{"formula": "monoclinic MoNpBa2O6", "sg": "C2/m, #12", "xc": "r2SCAN+U shifted to the HSE06 gap", "n (λ = 589 nm, E at 4° to c)": 2.56, "n (E ∥ b, λ = 589 nm)": 2.57, "refractive index (589 nm, nearly ⊥ bc plane)": 2.97}
{"formula": "monoclinic ScFeTlCl6", "sg": "C2, #5", "xc": "r2SCAN+U+rVV10 shifted to the HSE06 gap", "refractive index at 589 nm in a direction 20° from the a axis": 1.90, "n (E ∥ b, λ = 589 nm)": 1.90, "n (λ = 589 nm, E at 20° to c)": 1.92}
{"formula": "orthorhombic SnCsPS4", "sg": "Pnma, #62", "xc": "r2SCAN+rVV10 shifted to the HSE06 gap", "refractive index na at 589 nm": 2.48, "n (E ∥ b, λ = 589 nm)": 2.61, "refractive index at 589 nm for light polarized along c": 2.68}
{"formula": "orthorhombic RbSbSO4F2", "sg": "Pna21, #33", "xc": "r2SCAN shifted to the HSE06 gap", "refractive index na at 589 nm": 1.67, "n (E ∥ b, λ = 589 nm)": 1.71, "refractive index at 589 nm for light polarized along c": 1.65}
{"formula": "monoclinic Sc2SmTl3Te6", "sg": "C2/m, #12", "xc": "r2SCAN+rVV10 shifted to the HSE06 gap", "n (λ = 589 nm, E at 6° to c)": 3.82, "n (E ∥ b, λ = 589 nm)": 3.85, "refractive index (589 nm, nearly ⊥ bc plane)": 3.86}
{"formula": "β-silver carbonate", "xc": "r2SCAN shifted to the HSE06 gap", "n(E ⊥ c) at 589 nm": 2.10, "refractive index at 589 nm for light polarized along c": 1.92}
{"formula": "monoclinic C13H10Cl2N2O", "sg": "C2/c, #15", "xc": "r2SCAN+rVV10 shifted to the HSE06 gap", "n (λ = 589 nm, E at 25° to c)": 1.70, "n (E ∥ b, λ = 589 nm)": 1.79, "refractive index at 589 nm in a direction 30° from the a axis": 2.09}
{"formula": "monoclinic IrGaCl6", "sg": "C2, #5", "xc": "r2SCAN+rVV10 shifted to the HSE06 gap", "refractive index n for 589 nm light polarised normal to (001)": 2.00, "refractive index na at 589 nm": 2.13, "n (E ∥ b, λ = 589 nm)": 2.13}